orthorhombic Bi2SiO5 (Cmc2_1, No. 36) was studied in a fit to the RPA's screening (on r2SCAN's bands), where its inverse range of the screening equals 1.34 Å⁻¹.
Within DFT-r2SCAN, O14 Ru4 Tl3 (C2, No. 5) is found to have a bulk modulus of 145 GPa.
Ca1 S16 Zn15 (Pm, No. 6) was studied in r2SCANh, where its density equals 3.95 g/cm³ and its energy above competing phases equals 33 meV/atom.
Within DFT-r2SCAN, the (110) face of Ge1 Mn1 (P2_13, No. 198) is found to have a surface energy of 0.9 J/m².
Cu1 La1 Te2 (P3m1, No. 156) was studied in r2SCAN+rVV10, where its density equals 6.27 g/cm³ and its cohesive energy equals 4.44 eV/atom.
Within DFT-r2SCAN, the (100) face of half-Heusler YPtSb (remark: may be polar) is found to have a surface energy of 1.3 J/m².
Within DFT-PBEsol, C2 Hf3 N3 Ti3 (Cm, No. 8) is found to have a shear modulus of 152 GPa and a Young's modulus of 373 GPa.
Hg1 O14 Pb3 Ru4 (C2, No. 5) was studied in DFT-r2SCAN, where its computed band gap equals 0.0 eV.